First-principles data

B3LYP-D4/C-PCM with no outer waters predicts that [Pt(SO4)(OH)(H2O)2]- (solvent: water) (square planar, singlet, ligand bound by 1 sulfuryl O; ligand, in any protonation state: sulfate) has a O-H bond length of the most positive H of 0.974 Å, a zero-point energy of 214.4 kJ/mol and a coordination number of Pt of 4.
B3LYP-D4/C-PCM with no outer waters predicts that aqueous [Cu(C2H6O2)(H2O)2]⁺ (distorted T-shaped, singlet, ligand bound by 1 alcohol OH, protonated at alcohol O and coordinated alcohol O; ligand, in any protonation state: ethylene glycol) has a O-H bond length of the most positive H of 0.972 Å, a zero-point energy of 357.0 kJ/mol and a coordination number of Cu of 3.
B3LYP-D4/C-PCM with no outer waters gives [WO2(C2H4NO2)(OH)2]- (solvent: water) (distorted octahedral, singlet, ligand bound by 1 O on N and 1 carbonyl O, protonated at amide N; ligand, in any protonation state: acetohydroxamate) a O-H bond length of the most positive H of 0.969 Å, a zero-point energy of 263.0 kJ/mol and a coordination number of W of 6.
B3LYP-D4/C-PCM with no outer waters gives [La(SO4)2(H2O)7]- (solvent: water) (capped square antiprismatic, singlet, ligand bound by 2 sulfuryl O; ligand, in any protonation state: sulfate) a O-H bond length of the most positive H of 0.970 Å, a zero-point energy of 536.2 kJ/mol and a coordination number of La of 9.
B3LYP-D4/C-PCM with no outer waters predicts that [Ge(C2H4O2)(OH)3]- (solvent: water) (trigonal bipyramidal, singlet, ligand bound by 2 alcohol O; ligand, in any protonation state: ethylene glycol) has a O-H bond length of the most positive H of 0.969 Å, a zero-point energy of 275.2 kJ/mol and a coordination number of Ge of 5.